{"formula": "gaseous HfI3", "case": "name: hafnium triiodide", "xc": "PBE0-D3(BJ)//ωB97X-D3(BJ)", "remark": "not checked against measurements; probably a little low, as the bonds to iodine come out too short", "E(neutral) − E(anion) with both at the neutral equilibrium geometry [eV]": 1.23}
{"formula": "gaseous VO2", "case": "name: vanadium dioxide", "xc": "B2GP-PLYP-D3(BJ)//ωB97X-D3(BJ)", "remark": "not checked against measurements; not a one-electron transition, so may not be a spectrum's first strong band", "E(neutral) − E(anion) with both at the neutral equilibrium geometry [eV]": 1.65, "vertical detachment energy of the anion [eV]": 1.78}
{"formula": "gaseous NiCl2(C2H4)", "case": "name: dichloro(ethylene)nickel", "xc": "B2GP-PLYP-D3(BJ)//ωB97X-D3(BJ)", "remark": "not checked against measurements", "E(neutral) − E(anion) with both at the neutral equilibrium geometry [eV]": 2.98}
{"formula": "gaseous NiCp", "case": "name: (cyclopentadienyl)nickel", "xc": "CCSD(T)//ωB97X-D3(BJ)", "remark": "not checked against measurements", "E(neutral) − E(anion) with both at the neutral equilibrium geometry [eV]": 0.72}
{"formula": "gaseous MoHF", "case": "name: fluorohydridomolybdenum", "xc": "B2GP-PLYP-D3(BJ)//ωB97X-D3(BJ)", "remark": "not checked against measurements; spin-contaminated", "E(neutral) − E(anion) with both at the neutral equilibrium geometry [eV]": 0.56}
{"formula": "gaseous CoI", "case": "name: cobalt monoiodide", "xc": "B2GP-PLYP-D3(BJ)//ωB97X-D3(BJ)", "remark": "not checked against measurements; an electronic state is unsure; probably a little low, as the bonds to iodine come out too short", "E(neutral) − E(anion) with both at the neutral equilibrium geometry [eV]": 0.78}
{"formula": "gaseous RhOI", "case": "name: iodooxorhodium", "xc": "CCSD(T)//ωB97X-D3(BJ)", "remark": "not checked against measurements; spin-contaminated; probably a little low, as the bonds to iodine come out too short", "E(neutral) − E(anion) with both at the neutral equilibrium geometry [eV]": 2.49}
{"formula": "gaseous VCp", "case": "name: (cyclopentadienyl)vanadium", "xc": "PBE0-D3(BJ)//ωB97X-D3(BJ)", "remark": "not checked against measurements", "E(neutral) − E(anion) with both at the neutral equilibrium geometry [eV]": 0.12}
{"formula": "gaseous TiOI2", "case": "name: diiodooxotitanium", "xc": "CCSD(T)//ωB97X-D3(BJ)", "remark": "not checked against measurements; probably a little low, as the bonds to iodine come out too short", "E(neutral) − E(anion) with both at the neutral equilibrium geometry [eV]": 2.35, "vertical detachment energy of the anion [eV]": 2.77}
{"formula": "gaseous MoI4", "case": "name: molybdenum tetraiodide", "xc": "B2GP-PLYP-D3(BJ)//ωB97X-D3(BJ)", "remark": "not checked against measurements; probably a little low, as the bonds to iodine come out too short", "E(neutral) − E(anion) with both at the neutral equilibrium geometry [eV]": 2.15, "vertical detachment energy of the anion [eV]": 3.02}
{"formula": "gaseous CuF(OH)", "case": "name: fluoro(hydroxo)copper", "xc": "PBE0-D3(BJ)//ωB97X-D3(BJ)", "remark": "not checked against measurements; the double hybrid and the other functionals disagree", "E(neutral) − E(anion) with both at the neutral equilibrium geometry [eV]": 2.67, "adiabatic EA [eV]": 2.77, "vertical detachment energy of the anion [eV]": 3.02}
{"formula": "gaseous InCl2I", "case": "name: dichloroiodoindium", "xc": "PBE0-D3(BJ)//ωB97X-D3(BJ)", "remark": "not checked against measurements; probably a little low, as the bonds to iodine come out too short", "E(neutral) − E(anion) with both at the neutral equilibrium geometry [eV]": 1.23, "vertical detachment energy of the anion [eV]": 3.29}
{"formula": "gaseous CCl2Br2", "case": "name: dibromodichloromethane", "xc": "B2GP-PLYP-D3(BJ)//ωB97X-D3(BJ)", "remark": "not checked against measurements", "E(neutral) − E(anion) with both at the neutral equilibrium geometry [eV]": 0.37, "adiabatic EA [eV]": 1.47}
{"formula": "gaseous LuI3", "case": "name: lutetium triiodide", "xc": "PBE0-D3(BJ)//ωB97X-D3(BJ)", "remark": "not checked against measurements; probably a little low, as the bonds to iodine come out too short", "E(neutral) − E(anion) with both at the neutral equilibrium geometry [eV]": 1.60, "vertical detachment energy of the anion [eV]": 1.83}
{"formula": "gaseous Cr(CO)4", "case": "name: tetracarbonylchromium", "xc": "r²SCAN-D4//ωB97X-D3(BJ)", "remark": "not checked against measurements", "E(neutral) − E(anion) with both at the neutral equilibrium geometry [eV]": 1.69, "adiabatic EA [eV]": 2.01, "vertical detachment energy of the anion [eV]": 2.13}
{"formula": "gaseous WS", "case": "name: tungsten monosulfide", "xc": "PBE0-D3(BJ)//ωB97X-D3(BJ)", "remark": "not checked against measurements; a ground state's spin is unsure", "E(neutral) − E(anion) with both at the neutral equilibrium geometry [eV]": 1.51, "adiabatic EA [eV]": 1.63, "vertical detachment energy of the anion [eV]": 1.75}
{"formula": "gaseous Ta(NH2)2", "case": "name: diamidotantalum", "xc": "CCSD(T)//ωB97X-D3(BJ)", "remark": "not checked against measurements; spin-contaminated", "E(neutral) − E(anion) with both at the neutral equilibrium geometry [eV]": 0.17}
{"formula": "gaseous Re(O)Me", "case": "name: methyloxorhenium", "xc": "ωB97M-V//ωB97X-D3(BJ)", "remark": "not checked against measurements", "E(neutral) − E(anion) with both at the neutral equilibrium geometry [eV]": 1.08}
{"formula": "gaseous TiI4", "case": "name: titanium tetraiodide", "xc": "CCSD(T)//ωB97X-D3(BJ)", "remark": "not checked against measurements; a large triples correction; probably a little low, as the bonds to iodine come out too short", "E(neutral) − E(anion) with both at the neutral equilibrium geometry [eV]": 2.35, "vertical detachment energy of the anion [eV]": 2.87}
{"formula": "gaseous Fe(CO)4", "case": "name: tetracarbonyliron", "xc": "ωB97M-V//ωB97X-D3(BJ)", "remark": "not checked against measurements; the double hybrid and the other functionals disagree; a ground state's spin is unsure", "E(neutral) − E(anion) with both at the neutral equilibrium geometry [eV]": 1.37}
{"formula": "gaseous GaF3", "case": "name: gallium trifluoride", "xc": "ωB97M-V//ωB97X-D3(BJ)", "remark": "not checked against measurements", "E(neutral) − E(anion) with both at the neutral equilibrium geometry [eV]": 0.63, "adiabatic EA [eV]": 1.86, "vertical detachment energy of the anion [eV]": 3.20}
{"formula": "gaseous MoCp(CO)3", "case": "name: tricarbonyl(cyclopentadienyl)molybdenum", "xc": "ωB97M-V//ωB97X-D3(BJ)", "remark": "not checked against measurements", "E(neutral) − E(anion) with both at the neutral equilibrium geometry [eV]": 1.99, "vertical detachment energy of the anion [eV]": 2.69}
{"formula": "gaseous RhI(CO)2", "case": "name: dicarbonyliodorhodium", "xc": "r²SCAN-D4//ωB97X-D3(BJ)", "remark": "not checked against measurements; probably a little low, as the bonds to iodine come out too short", "E(neutral) − E(anion) with both at the neutral equilibrium geometry [eV]": 1.94, "vertical detachment energy of the anion [eV]": 2.82}
{"formula": "gaseous MoI5", "case": "name: molybdenum pentaiodide", "xc": "r²SCAN-D4//ωB97X-D3(BJ)", "remark": "not checked against measurements; probably a little low, as the bonds to iodine come out too short", "E(neutral) − E(anion) with both at the neutral equilibrium geometry [eV]": 3.20, "vertical detachment energy of the anion [eV]": 3.65}